RPBE//r2SCAN+rVV10 predicts that the etch step (*O)2Si(OH)2 + HF(g) + HF(g) → (*O)SiF(OH)2 + *OH + HF(g) (HF breaking the Si-O back bond, with a second HF as the proton's relay) on amorphous SiO₂ with an OH coverage of 4.1 nm⁻² (one Si at the site coordinated before the step to O at 1.60, 1.63, 1.64 and 1.64 Å, 1.45 nm² simulation cell) (remark: not checked against measurements; a better way to the gas may need less; one patch of a glass that a learned potential made; one site of one small amorphous model; the surface is metastable, as it has a lower form) has a product desorption energy of -0.07 eV.